tetragonal Ni2TiCa (P4/mmm)
functional: MS-PBEl
electronic density of states near the Fermi level (within about 0.2 eV): 0.684 states/eV per atom
Fermi-surface average of v_F: 3.323 10⁵ m/s

trigonal Al7Zn2 (P-31m)
functional: MS-B86bl
remark: doubtful
electronic density of states near the Fermi level (within about 0.2 eV): 0.355 states/eV per atom